1. Al2BaO4 (P2_12_12_1, orthorhombic): r2SCAN electronic contribution to the dielectric constant from r2SCAN 2.86
2. Na3AuF4 (P-3m1): r2SCAN electronic contribution to the dielectric constant from r2SCAN 2.80
3. Au2O3 (Fdd2, orthorhombic): r2SCAN electronic contribution to the dielectric constant from r2SCAN 8.05
4. LiInS2 (Cm): r2SCAN electronic contribution to the dielectric constant from r2SCAN 4.67
5. SrCsI3 (Cmcm, orthorhombic): r2SCAN electronic contribution to the dielectric constant from r2SCAN 3.23
6. Zn2P2Se6 (R-3, rhombohedral): r2SCAN electronic contribution to the dielectric constant from r2SCAN 7.17
7. BeLi2H4 (R-3, rhombohedral): r2SCAN electronic contribution to the dielectric constant from r2SCAN 2.93
8. InPF6 (R-3m, rhombohedral): r2SCAN electronic contribution to the dielectric constant from r2SCAN 2.37